| Formula | Symmetry | Case | Theory | Remark | Result |
|---|---|---|---|---|---|
| Sc3URe8 | P3m1, trigonal | - | DFT-LDA | - | N(E) within ~0.4 eV of E_F 1.166 states/eV per atom; spin polarisation of the electronic states near the Fermi level 4.42 %; maximum site-projected spin moment 0.330 μB |
| Sr2Pd4PSb3 | P-4m2, tetragonal | - | HSE | - | N(E) within ~0.4 eV of E_F 0.402 states/eV per atom |
| Ba2NiBiO6 | Fm-3m, cubic | - | DFT-LDA | doubtful | N(E) within ~0.4 eV of E_F 0.686 states/eV per atom |
| La3Se2S | P-3m1, trigonal | neutral V_S center, supercell of 24 atoms | GGA-PBEsol | - | N(E) within ~0.4 eV of E_F 0.625 states/eV per atom |
| YScGa | P4/nmm, tetragonal | Zr_Y center, sublattice concentration 1/8 | HISS | - | N(E) within ~0.4 eV of E_F 0.656 states/eV per atom |
| NiCu2Si | I-4m2, tetragonal | neutral V_Ni center, supercell of 32 atoms | HSE | - | N(E) within ~0.4 eV of E_F 0.285 states/eV per atom |
| yttrium disilicide | P6/mmm, hexagonal | Mg_Y center, sublattice concentration 1/8 | DFT-LDA | - | N(E) within ~0.4 eV of E_F 0.514 states/eV per atom |
| Sc3CuZn3Si2 | P-62m, hexagonal | - | vdW-DF-cx | - | N(E) within ~0.4 eV of E_F 0.318 states/eV per atom |
| SrRh6Sn3As | P-6m2, hexagonal | neutral V_Rh center (11-fold site), supercell of 33 atoms | HSE | - | N(E) within ~0.4 eV of E_F 0.321 states/eV per atom |
| WCu4 | C2/m, monoclinic | - | GGA-PBEsol | - | N(E) within ~0.4 eV of E_F 0.458 states/eV per atom |
| Sc4RuInGa2 | R-3m, rhombohedral | - | HSEsol | - | N(E) within ~0.4 eV of E_F 0.295 states/eV per atom |
| SrNi4O8 | R-3m, rhombohedral | Mg_Ni center (site 1 of 2), doped with 25% magnesium | r²SCAN | - | N(E) within ~0.4 eV of E_F 0.009 states/eV per atom; total spin moment m_s of the cell 0.000 μB; maximum site-projected spin moment 0.000 μB |